First-principles data

BiRhTe (P213) was studied in DFT-HSE06, where its calculated least direct gap equals 0.63 eV and its calculated band gap with spin-orbit coupling equals 0.28 eV.
TaNi₂ intermetallic (#227) (treated as non-magnetic) was studied in DFT-r2SCAN, where its bulk modulus equals 247 GPa.
Within r²SCAN+U, carbon in an interstitial position in barium iron oxide Ba₂Fe₆O₁₁ (#58) is found to have a change of the cell's net moment with one C atom added of 0.00 μB.
Cu₂HgSiTe₃S (#8) was studied in DFT-HSE06, where its calculated band gap equals 0.8 eV.
the magnesium zirconium nitride Mg₄ZrN₄ (#2) was studied in DFT-r2SCAN, where its bulk modulus equals 113 GPa.
Within DFT-r2SCAN, CrVS3 (P21/m) is found to have a formation energy of -1.1 eV/atom.
the barium erbium nickel oxide BaEr₂NiO₅ (#71) was studied in r²SCAN+U, where its bulk modulus equals 152 GPa.
Within DFT-r2SCAN, the terbium titanium nitride TbTi₄N₆ (#12) is found to have a bulk modulus of 209 GPa.
the barium cadmium selenide BaCdSe₂ (#62) was studied in r²SCAN+rVV10, where its bulk modulus equals 41 GPa.
The (001) facet of LaZrPt intermetallic (#129) was studied in DFT-r2SCAN (remark: on (001), S next to La and Pt, H to La, Pt and Zr), where its energy of H2S's fragments side by side in r2SCAN equals -4.13 eV.
Within DFT-r2SCAN, the (110) surface of NiZn4 (I4/m) (no spin) is found to have a surface energy of 1.3 J/m2.
Nb36PdSi23 (Pmm2) (no spin) was studied in DFT-r2SCAN, where its formation energy equals -0.7 eV/atom.
Within DFT-r2SCAN, Ti15RuN8 (Imm2) is found to have a density of 5.29 g/cm³, an energy above competing phases of 122 meV/atom, a cohesive energy of 6.16 eV/atom and a states at Fermi level of 0.46 per eV per atom.
the calcium rhodium silicide Ca₂RhSi₂ (#12) was studied in DFT-r2SCAN, where its formation energy equals -0.8 eV/atom.
the potassium sodium titanium oxide KNaTiO₃ (#63) was studied in DFT-HSE06, where its magnetic moment equals 0.0 μB/atom.
The (011̄1) facet of MoCr₇ intermetallic (#166) was studied in DFT-r2SCAN, where its surface energy equals 3.0 J/m2.